Sn4SeS3 in Pm was studied in mBEEF (remark: doubtful: it includes the strain energy of another functional's geometry), where its energy relative to the Cm order with 50% unlike pairs equals 2.130 meV/atom. monoclinic Si2GeC3 in Cm (ordered Cm structure with 33% unlike-atom pairs) was studied in GFN1-xTB (tight binding) (remark: doubtful: it includes the strain energy of another functional's geometry), where its energy relative to the Cm order with 50% unlike pairs equals 3.219 meV/atom.